First-principles data

PBEsol+DMFT predicts that Ni3Zn (space group Pm-3m) (on the lattice of Ni3Al) has a calculated energy gap of 0.00 eV. SOGGA11-X predicts that SrPdBr<sub>6</sub> (space group R-3m) has a calculated energy gap of 2.82 eV. r²SCAN0 predicts that Sr<sub>2</sub>Ga<sub>2</sub>Al<sub>2</sub>TeS<sub>7</sub> (space group Cm) (ε_[100] = -1.2%, uniaxial) has a calculated energy gap of 4.67 eV. PBEsol+SOC predicts that TiNb<sub>2</sub>Cr (space group P4/mmm) (using the TiV<sub>2</sub>Cr cell parameters) has a calculated energy gap of 0.00 eV. r²SCAN-L gives TiV3C4 (space group Pm-3m) a calculated energy gap of 0.00 eV. BEEF-vdW gives BaScAu<sub>2</sub>Ga<sub>2</sub> (space group P-3m1) a calculated energy gap of 0.00 eV. DD-r²SCANH+SOC gives Al4O4I3Br (space group Cm) a calculated energy gap of 3.33 eV. HSE06 predicts that AlSb (space group F-43m) has a calculated energy gap of 1.78 eV. Measurements on AlSb (F-43m) find a band gap of 1.65 eV (zincblende). HSE06 predicts that MgVO2 (space group C2/m) (-1% uniaxial strain along [100]) has a calculated energy gap of 2.93 eV. r²SCAN-L predicts that NbMo<sub>2</sub>Ru<sub>9</sub> (space group P-3m1) has a calculated energy gap of 0.00 eV. PBEsol predicts that PbCdSTe (space group Cm) (on the lattice of PbGeSTe) has a calculated energy gap of 0.00 eV. HSE06 predicts that AgGeSb (space group F-43m) has a calculated energy gap of 0.00 eV. optB88-vdW predicts that HfNbSi<sub>2</sub>C<sub>4</sub> (space group P3m1) (ε<sub>biax</sub> = -2.25% in the (0001) plane, all other strains zero) has a calculated energy gap of 0.00 eV. M08-SO gives CdGa4Bi4Se (space group R3m) (remark: doubtful: the k-points may have missed a band edge, or a crossing of bands) a calculated energy gap of 0.99 eV. r²SCAN+rVV10 predicts that YPb<sub>2</sub>SbO<sub>6</sub> (space group C2/m) has a calculated energy gap of 2.67 eV. DD-RSH-CAM predicts that CaMg2PAs (space group Cm) has a calculated energy gap of 2.25 eV.